Crystal & Symmetry & System & Theory & Result \\
\hline
W2MoO9 (tungsten molybdenum oxide) & Cmmm, no. 65 & ε_biax = +0.75% in the (001) plane & DFT-PBE & maximum distance from Mo to its first-shell neighbors 1.924 angstrom; strain perpendicular to the (001) plane -0.088 % \\
ordered W0.5Mo0.5N & Cc, no. 9 & ε_biax = +1.5% in the (010) plane & DFT-r2SCAN & maximum distance from Mo to its first-shell neighbors 2.270 angstrom; strain perpendicular to the (010) plane -1.266 % \\
Mo3ReS8 (molybdenum rhenium sulfide) & Imm2, no. 44 & uniaxially strained by +1.2% along [100] & PBE+D3(BJ) & maximum distance from Mo to its first-shell neighbors 2.431 angstrom; mean strain normal to the load axis -0.277 % \\
ordered W0.5Mo0.5Te2 & Pmma, no. 51 & uniaxially strained by +1% along [001] & rVV10 & maximum distance from Mo to its first-shell neighbors 2.776 angstrom; mean strain normal to the load axis -0.220 % \\
ordered MoAs0.75P0.25 & C2, no. 5 & ε_biax = -1% in the (100) plane & DFT (LDA) & maximum distance from Mo to its first-shell neighbors 2.544 angstrom; strain perpendicular to the (100) plane 0.583 % \\
Zr2Mo2InTe8 (zirconium molybdenum indium telluride) & Imm2, no. 44 & ε_biax = -0.5% in the (001) plane & DFT-PBE & maximum distance from Mo to its first-shell neighbors 3.288 angstrom; strain perpendicular to the (001) plane 0.435 % \\
W2MoVS8 & Pmm2 & - & PBE+D3(BJ) & maximum distance from Mo to its first-shell neighbors 2.388 angstrom \\
NbMo5 intermetallic & Cmmm, no. 65 & ε_biax = +1% in the (001) plane & DFT-PBEsol & maximum distance from Mo to its first-shell neighbors 3.204 angstrom; strain perpendicular to the (001) plane -0.911 % \\